According to MACE-MPA-0 (machine-learned potential), Nb₆InSn (space group Pm-3, No. 200) has a shear modulus (Hill average) of 61.90 GPa, a Young's modulus (Hill average) of 158.8 GPa, an elastic constant C11 of 203.8 GPa, an elastic constant C12 of 81.14 GPa, an elastic constant C44 of 62.30 GPa and a Poisson's ratio (Hill average) of 0.283.
At the MACE-MPA-0 (machine-learned potential) level, ZrFeBC (space group P4mm, No. 99) shows a shear modulus (Hill average) of 50.83 GPa, a Young's modulus (Hill average) of 140.2 GPa, an elastic constant C11 of 316.3 GPa, an elastic constant C12 of 159.9 GPa, an elastic constant C13 of 115.2 GPa and an elastic constant C33 of 331.5 GPa.